{"compound": "Au2 Rh1 Y1", "space_group": "I4/mmm", "system": "neutral rhodium self-interstitial (Rh_i), calculated in a cell of 36 atoms", "method": "r2SCAN+SOC", "DOS within ~0.4 eV of E_F [states/eV per atom]": 0.413}
{"compound": "N5 O2 Zr5", "space_group": "C2/m", "system": "neutral nitrogen self-interstitial (N_i), 36-atom supercell, elemental reference states", "method": "DFT-PBEsol", "E_f [eV]": 2.06}
{"compound": "Cd2SSe", "space_group": "P-1", "system": "Br substituting for S (site 1 of 2), 1 in 9", "method": "DFT-PBEsol", "cell parameter a [Å]": 3.913, "lattice parameter b [Å]": 7.838, "c-axis length [Å]": 8.771, "doped-site bond distance d_avg, averaged over the 6 nearest neighbours [Å]": 2.916, "atomic volume change ΔΩ/Ω_0 [%]": 1.289}
{"compound": "In5 N1 P2 Sb2", "space_group": "R3m", "method": "PET-OMat-S (machine-learned potential)", "isotropic shear modulus μ (Hill approximation) [GPa]": 18.08, "Hill Young's modulus E_H [GPa]": 48.07, "c11 [GPa]": 65.80, "c12 [GPa]": 34.69, "c13 [GPa]": 32.41, "c33 [GPa]": 97.77}
{"compound": "Hf1 Mg2 Sc3", "space_group": "P4/mmm", "system": "copper at the magnesium position (CuMg), on 1 of 8 sublattice sites", "method": "DFT-r2SCAN", "cell parameter a [Å]": 3.248, "c-axis length [Å]": 12.96, "doped-site bond distance d_avg, averaged over the 12 nearest neighbours [Å]": 3.104, "atomic volume change ΔΩ/Ω_0 [%]": -2.562}
{"compound": "Co2 Se2 Tl1(101) surface", "space_group": "I4/mmm", "system": "3.6 Å thick film", "method": "DFT (LDA)", "remark": "doubtful", "magnetic moment [μB per atom]": 0.00}
{"compound": "Sc2RhGa8", "space_group": "P4/mmm", "system": "neutral Ga vacancy (site 1 of 3), 33-atom cell, from the pure elements", "method": "PET-OMAD-S (machine-learned potential)", "E_f [eV]": 0.90}
{"compound": "Ga1 O2 V1", "space_group": "R-3m", "method": "DFT-PBEsol", "E_f [eV/atom]": -1.80}
{"compound": "Au4 Si4 Y3", "space_group": "Immm", "method": "r2SCAN+SOC", "E_f [eV/atom]": -0.84}
{"compound": "Al2 Cu1 Ni1(11-20) surface", "space_group": "R3m", "system": "5.5 Å thick film", "method": "DFT (LDA)", "remark": "doubtful: it includes the strain energy of another functional's geometry", "surface energy [J/m^2]": 1.76}
{"compound": "Y3Cu4SiGe3", "space_group": "Imm2", "method": "SevenNet-0 (machine-learned potential)", "E_f [eV/atom]": -0.66}
{"compound": "Au1 La1 S2", "space_group": "R-3m", "method": "DFT-PBEsol", "computed bandgap energy [eV]": 2.14}
{"compound": "As2 Ge1 Hf6(10-10) surface", "space_group": "P-62m", "system": "18.7 Å thick film", "method": "DFT-r2SCAN", "surface energy [J/m^2]": 1.69}
{"compound": "Ir5 Nb4 V1", "space_group": "P4/mmm", "method": "r2SCAN+SOC", "DOS within ~0.2 eV of E_F [states/eV per atom]": 0.878}
{"compound": "Y4Ir2Pd", "space_group": "R-3m", "system": "(0001) surface, 15.6 Å film", "method": "DFT-PBEsol", "surface energy [J/m^2]": 1.00}
{"compound": "PtNi2Al3", "space_group": "P4/mmm", "system": "Ga substituting for Al (14-fold site), 1 in 12", "method": "DFT-r2SCAN", "DOS within ~0.4 eV of E_F [states/eV per atom]": 0.388}
{"compound": "Ag1 Cd3 Pt1", "space_group": "Cm", "method": "DFT-HSE06", "E_f [eV/atom]": -0.24}
{"compound": "Sc5GeSe5", "space_group": "C2/m", "system": "(100) surface, 17.1 Å film", "method": "DFT-r2SCAN", "WF [eV]": 3.72}
{"compound": "B2 Ge1 Ta5", "space_group": "Fmmm", "method": "DFT-r2SCAN", "cell parameter a [Å]": 8.834, "lattice parameter b [Å]": 8.837, "c-axis length [Å]": 11.61}
{"compound": "Sc2Pd2Ag", "space_group": "P4/mbm", "method": "PET-OMAD-S (machine-learned potential)", "frequency of the lowest Γ-point optical mode (negative values denote imaginary frequencies) [cm-1]": 68.15}
{"compound": "Na4Zn2FeCuF12", "space_group": "Cm", "method": "optPBE-vdW", "remark": "doubtful: it includes the strain energy of another functional's geometry", "ΔH_mix relative to Na2ZnFeF6 (Amm2) and Na2ZnCuF6 (Amm2) [meV atom⁻¹]": -16.94}
{"compound": "Ba2GaBi5", "space_group": "I4mm", "system": "neutral N interstitial, 32-atom cell", "method": "DFT-r2SCAN", "DOS within ~0.4 eV of E_F [states/eV per atom]": 0.438}
{"compound": "211 MAX phase Ti2AlC", "system": "tungsten at the aluminum position (WAl), on 1 of 8 sublattice sites", "method": "r2SCAN+D3(BJ)-ATM", "DOS within ~0.4 eV of E_F [states/eV per atom]": 0.527}
{"compound": "NiAl3 (nickel trialuminide)", "space_group": "Pmmm", "system": "copper at the nickel position (CuNi), on 1 of 8 sublattice sites", "method": "BEEF-vdW", "DOS within ~0.4 eV of E_F [states/eV per atom]": 0.394}
{"compound": "Br1 I2 Na3(001) surface", "space_group": "Immm", "system": "13.3 Å thick film", "method": "DFT-r2SCAN", "CBM depth below vacuum [eV]": 2.16}
{"compound": "Cu2Sb2Se5", "system": "sheet", "method": "DFT-r2SCAN", "WF [eV]": 5.58}
{"compound": "NiSi (nickel monosilicide)", "system": "(001) film, about 8 Å thick, with platinum in place of the outermost nickel", "method": "vdW-DF-cx", "DOS within ~0.2 eV of E_F [states/eV per atom]": 0.375}
{"compound": "Br1 F2 Rb1", "space_group": "P63/mmc", "system": "selenium at the bromine position (SeBr), on 1 of 8 sublattice sites", "method": "DFT-PBEsol", "computed widest band gap in the vicinity of the Fermi level [eV]": 1.520, "computed energy gap between occupied and unoccupied states [eV]": 0.000}
{"compound": "As2 Ba1 O8 Ti1", "space_group": "P-3", "system": "germanium at the arsenic position (GeAs), on 1 of 6 sublattice sites", "method": "DFT-HSE06", "computed widest band gap in the vicinity of the Fermi level [eV]": 3.356, "computed energy gap between occupied and unoccupied states [eV]": 1.175, "net spin magnetisation per cell [Bohr magnetons]": 1, "maximum local spin moment [Bohr magnetons]": 0.667}
{"compound": "Cd1 Cu2 Ge1 Se2 Te2", "space_group": "Fmm2", "method": "DFT-HSE06", "DOS within ~0.4 eV of E_F [states/eV per atom]": 0.010, "isotropic shear modulus μ (Hill approximation) [GPa]": 23.32, "Hill Young's modulus E_H [GPa]": 61.05, "VRH Poisson's ratio": 0.309}
{"compound": "BaLaAu4", "space_group": "P6/mmm", "method": "DFT-PBEsol", "frequency of the lowest Γ-point optical mode (negative values denote imaginary frequencies) [cm-1]": 34.51}
{"compound": "Cu1 Pd1 Pt1 Sn1", "space_group": "I-4m2", "method": "DFT-r2SCAN", "cell parameter a [Å]": 4.066, "c-axis length [Å]": 7.459}